Simulation summary

compound; space group; method; calculated minimum direct band gap [eV]
hexagonal Hf3Si3N8; P-6, No. 174; DFT-PBE; 2.350